First-principles data

Compound; Space group; Case; Theory; Result
IrSiTe; P21/c; (001) surface, 11.6 Å film; HSE; work function 4.64 eV
Mg12S10TeSe; C2; -; PET-OMAD-S (machine-learned potential); bulk modulus 53 GPa
Ir2Ni; -; (001)-oriented film, approx. thickness: 12 Å, orientation: {110} (parent cubic basis), substitution: Rh for outermost Ir; GGA-PBEsol; "mean distance to the nearest neighbour 2.534 Å; height between the outermost atoms 10.20 Å; distance from a replaced site to the nearest atom of the rest of the film 2.473 Å"
Ag5SF4(100) surface; I4/m; thickness t = 7.8 Å; OFR2; work function 5.55 eV